DFT results

r2SCAN gives HfTiNb₂Ge₈ (C222) (remark: doubtful: it includes the strain energy of another functional's geometry) an energy of mixing from TiNbGe4 and HfNbGe4 in the F222 structure of 0.697 meV/atom.